Calculated properties

## Al substitution for Cu at the (101)[010] symmetric tilt GB in CuAl2 (θ phase), replacing Cu at a distance of 2.0 Å from the grain-boundary plane, 0.92 nm² per antisite atom
DFT (r2SCAN) results
remark: not checked against measurements; a lower structure of the clean boundary exists
segregation energy E_seg (zero: solute substituting in bulk CuAl2, negative: bound): 0.09 eV